DFT results

RPBE run on YAu2 (space group I4/mmm), (110) surface finished: adsorption energy of whole CO2 in RPBE = -0.48 eV
RPBE run on CaNi35Zn22Ge6 (space group Cmmm), (001) surface finished: adsorption energy of whole CO2 in RPBE = -0.38 eV
RPBE run on Ba2Pd3PtTl2In2(10-1) surface (space group C2, monoclinic) finished: adsorption energy of whole CO2 in RPBE = -0.57 eV
RPBE run on BaCaPd3PtTl2In2(11-2) surface (space group Pm, monoclinic) finished: adsorption energy of whole CO2 in RPBE = -0.51 eV